## diamond cubic Sn
PBEsol results
N(E) within ~0.2 eV of E_F: 0.069 states/eV per atom
Hill-averaged shear modulus G_H: 22.16 GPa
Hill Young's modulus E_H: 56.53 GPa
stiffness matrix element C11: 62.45 GPa
stiffness matrix element C12: 31.69 GPa
stiffness matrix element C44: 28.31 GPa
observed: C11 69 GPa (gray tin, 300 K), C12 29.3 GPa (semiconducting form), C44 36.2 GPa (gray tin); Sn (I41/amd): Young's modulus 50 GPa (293 K, annealed); Sn (tetragonal, I41/amd): shear modulus 18.4 GPa

## PtCuCoTi (space group P4mm, no. 99)
r2SCAN+rVV10 results
remark: doubtful
N(E) within ~0.2 eV of E_F: 0.454 states/eV per atom
⟨v_F⟩: 2.267 10⁵ m/s